Formula  Functional  Remark  Activation barrier from the separately adsorbed reactants [eV]
reaction H2* + I* → HI* + H* on Al-terminated θ-CuAl2(001)  r2SCAN+rVV10//rev-vdW-DF2  the same calculation in rev-vdW-DF2 missed its lab check; only an estimate, as no saddle converged  1.56